## sapphire (Al2O3), pair made of Ga at the Al position and Mg at the Al position, charge +1, spin 1, about C1 symmetry, nucleus: Al with 6 O at 1.82 to 1.99 Å, 6.59 Å from the atom with the most spin
PBEsol on HSE06 geometries results
remark: the isotropic part lacks core polarization
²⁷Al isotropic hyperfine coupling constant: -7.65 MHz
²⁷Al dipolar hyperfine coupling b (A_∥ = a_iso + 2b): 0.19 MHz

## wurtzite AlN [P63mc], Si on Al's site next to Ti on Al's site, charge 0, spin 1, about C1 symmetry, nucleus: Al with 4 N at 1.84 to 1.90 Å, 3.16 Å from the atom with the most spin
HSE06 results
remark: the isotropic part lacks core polarization
²⁷Al isotropic hyperfine coupling constant: 10.6 MHz
²⁷Al dipolar hyperfine coupling b (A_∥ = a_iso + 2b): 0.77 MHz